| Compound | System | Theory | Remark | Core-level C 1s binding-energy shift (relative to C bonded to N and 3 C in gaseous Mo(NtBu)2(NMe2)2, after adding the adsorbate-free surface's work function) [eV] |
|---|---|---|---|---|
| clean W(110) surface | C atom (in C12H30MoN4; bonded to N and 3 C; one of 2 alike) of reacted Mo(NtBu)2(NMe2)2 (split into C10H24MoN3 (on W) and C2H6N (on W)), 0.67 nm⁻² coverage | PBEsol ΔSCF on r2SCAN+rVV10 geometries | not checked against measurements; other products may be lower | -0.25 |